According to DFT (PBE), Cd3Zn3C2Se2 (Cmm2) (on the lattice of Cd3Zn3C2Te2) has a density of states within about 0.2 eV of the Fermi level of 0.209 states/eV per atom.